DFT results

PET-MAD-S 1.6 (machine-learned potential) run on CaAg4P2 (P42/mnm, no. 136), neutral missing silver atom, 28-atom cell, from the pure elements finished: E_form = 0.49 eV
DFT (PBEsol) run on Mg3Ir2PtIn3 (P-62m), neutral N interstitial, 27-atom cell, from the pure elements finished: E_form = 1.06 eV
PET-MAD-S 1.6 (machine-learned potential) run on Be17Ta2 (R-3m, no. 166), neutral missing beryllium atom (10-fold site), 38-atom cell, Ta-rich finished: E_form = 1.25 eV
HSE06 hybrid DFT run on Fe6BGe2 (P-62m), neutral Fe-on-Ge antisite, 27-atom cell, from the pure elements (remark: doubtful: it includes the strain energy of another functional's geometry) finished: E_form = -0.21 eV
HSE06 hybrid DFT run on PdCuIn4 (I422, no. 97), neutral missing copper atom, 24-atom cell, from the pure elements (remark: doubtful: it includes the strain energy of another functional's geometry) finished: E_form = 0.60 eV
r2SCAN meta-GGA run on ZrCu4Al8 (Immm, no. 71), neutral missing copper atom, 26-atom cell, from the pure elements finished: E_form = 0.84 eV
r2SCAN+SOC run on Ti5Ru8Al3 (P2/m, no. 10), neutral missing ruthenium atom (next to 6 Ru and 8 Ti), 32-atom cell, from the pure elements (remark: doubtful: it includes the strain energy of another functional's geometry) finished: E_form = 3.12 eV
DFT (PBEsol) run on AcOBr (P4/nmm), neutral Br vacancy, 24-atom cell, from the pure elements finished: E_form = 4.08 eV
DFT (PBEsol) run on Sr3Pd3Si (P-1, no. 2), neutral missing strontium atom (next to 5 Pd and 3 Si), 28-atom cell, from the pure elements finished: E_form = 2.30 eV
r2SCAN+D3(BJ) run on W2Mo2SSe7 (P3m1, no. 156), neutral missing selenium atom (site 1 of 7), 36-atom cell, from the pure elements finished: E_form = 3.20 eV
r2SCAN meta-GGA run on Pd2Au5Zn (Pbam), neutral Pd vacancy, 32-atom cell, from the pure elements finished: E_form = 1.14 eV
r2SCAN meta-GGA run on La4PtSeS2 (P2/m, no. 10), neutral missing sulfur atom (site 2 of 2), 32-atom cell, from the pure elements finished: E_form = 5.25 eV